First-principles data

crystal & case & method & remark & infrared intensity per cell for polarization perpendicular to the surface [km/mol] \\
\hline
α-cristobalite SiO2(101) with 4.9 single silanols per nm² & band of the torsion of OH bonded to Si (the higher in wavenumber of 2 such; one mode per cell) at the reacting site after the step O-Hf(C5H5)(NMe2)2* → O-HfH(C5H5)(NMe2)* + MeN=CH2 (earlier: HfCp(NMe2)3 binds at O-H and loses NMe2 as HNMe2), 1.6 nm² cell & GGA-PBEsol & not checked against measurements; the product may have lower forms; less sure, as it couples to atoms that were held & 1.2 \\
bare Si(100), with buckled dimers (p(2×2)) & band of the rock of CH3 bonded to Si (mixed with the antisymmetric Si-C stretch of CH3 bonded to Si; the 2nd highest in wavenumber of 3 such; 2 modes per cell) at the reacting site after the step SiMe3(NMe2) → SiMe3* + NMe2*, 1.2 nm² cell & r2SCAN+rVV10 & not checked against measurements; this method's intensities are noisy on Si and Ge, and weak ones by twofold or more; the product may have lower forms & 2.7 \\
(0001) surface of β-Si3N4 bearing 6.0 NH2 and 6.0 NH per square nanometer & band of the N-H stretch of weakly hydrogen-bonded NH bonded to two Si (mixed with the antisymmetric N-H stretch of NH2 bonded to Hf and Si; one mode per cell) at the reacting site after the step N-H* + Hf(NMe2)4 → N-Hf(NMe2)3* + HNMe2, cell covering 1.5 square nanometres & GGA-PBEsol & not checked against measurements; the product may have lower forms & 4.8 \\
hydroxylated α-Al2O3(0001), with 15.3 bridging OH per nm² & band of the O-H stretch of weakly hydrogen-bonded OH bonded to two Al (2 modes per cell) at the reacting site after the step O-H* + O-MoF5* → (O)2MoF4* + HF (earlier: MoF6 binds at O-H and loses F as HF), 1.4 nm² cell & GGA-PBEsol & not checked against measurements; the product may have lower forms & 36 \\
otherwise H-covered 3C-SiC(001)-2×1 & band of the C-H stretch of CH bonded to C and Si (2 modes per cell) at the reacting site after the step C2H2(g) → C2H2* (at the two atoms of one dimer (bare Si and bare Si)), cell covering 1.5 square nanometres & GGA-PBEsol & not checked against measurements; the product may have lower forms & 14 \\
NH2/H-terminated AlN(10-10) (one NH2 on each surface Al, one H on each surface N) & band of the C-H stretch of CH3 bonded to N (the highest in wavenumber of 3 such; 3 modes per cell) at the reacting site after the step N-H* + Hf(NMe2)4 → N-Hf(NMe2)3* + HNMe2, cell covering 0.9 square nanometres & r2SCAN+rVV10 & not checked against measurements; noisy force constants; the product may have lower forms & 3.4 \\
otherwise H-covered Ge(001)-2×1, with its top layer of Si & band of the bend of H bonded to two Si (the lower in wavenumber of 2 such; one mode per cell) at the reacting site after the step Cl* + H* → HCl(g) (with both atoms from the first of two neighbouring top atoms that aren't dimerised (SiH-Cl and SiH-H); each site atom also has an outer H), cell covering 2.6 square nanometres & GGA-PBEsol & not checked against measurements; the product may have lower forms & 0.0 \\
hydroxylated monoclinic ZrO2(-111), with 2.3 terminal OH, 2.3 bridging OH and 2.3 H2O per nm² & band of the torsion of OH2 bonded to Zr (3 modes per cell), 1.3 nm² cell & GGA-PBEsol & not checked against measurements & 41 \\
amorphous HfO2 with 6.7 OH per nm² & band of the Hf-O stretch of OH bonded to Hf (3 modes per cell), 1.2 nm² cell & rev-vdW-DF2 & not checked against measurements; one small patch, and a learned potential made the glass & 71 \\